| Compound | Case | Theory | Remark | Result |
|---|---|---|---|---|
| amorphous In-Ga mixed oxide with a molar In-to-Ga ratio of 1:5 | O atom (bonded to 1 In and 2 Ga; 3.53 Å from the defect) at interstitial H (charge -1; as a hydroxyl; nearest metals Ga at 2.2 Å, In at 2.6 Å, Ga at 2.8 Å, Ga at 2.8 Å and Ga at 3.1 Å) | LAK on r2SCAN geometries | such values missed their lab check; a learned potential made the glass; metals trap two of the electrons, and in HSE06 such forms are almost never as stable as charge +1; includes a lasting rearrangement of the glass; the sign means little, as η is near 1 | ¹⁷O QCC (C_Q) -2.35 MHz |
| amorphous indium gallium zinc oxide with an atomic ratio of In:Ga:Zn = 1:4:1 | O atom (bonded to 2 Ga and 1 Zn; 3.02 Å from the defect) at an O vacancy (charge 0; the missing O was bonded to 1 In and 2 Ga; nearest metals Ga at 1.8 Å, In at 1.8 Å, Ga at 2.6 Å, Ga at 3.3 Å and Ga at 3.3 Å) | r2SCAN | such values missed their lab check; a learned potential made the glass | ¹⁷O QCC (C_Q) 4.43 MHz; electric field gradient asymmetry parameter 0.64 |
| amorphous Ga-Zn mixed oxide with a molar Ga-to-Zn ratio of 5:1 | O atom (bonded to 2 Ga and 1 Zn; 2.71 Å from the defect) at an O vacancy holding one H (charge -1; as H on metal; the missing O was bonded to 3 Ga; nearest metals Ga at 1.6 Å, Ga at 2.1 Å, Ga at 2.2 Å, Zn at 3.2 Å and Ga at 3.6 Å) | HSE06 on r2SCAN geometries | such values missed their lab check; a learned potential made the glass; metals trap two of the electrons | ¹⁷O QCC (C_Q) 5.93 MHz |
| amorphous In-Ga mixed oxide with a molar In-to-Ga ratio of 2:1 | O atom (bonded to 3 In and 1 Ga at 1.93 to 2.41 Å), quenched sample no. 4, free of defects | HSE06 on r2SCAN geometries | such values missed their lab check; a learned potential made the glass | ¹⁷O QCC (C_Q) -2.76 MHz |